At the DFT-LDA level, SrCaN12 in F222 (remark: doubtful: it includes the strain energy of another functional's geometry) shows a ΔE_mix vs. Fddd SrN₆ and Fddd CaN₆ of 2.197 meV atom⁻¹.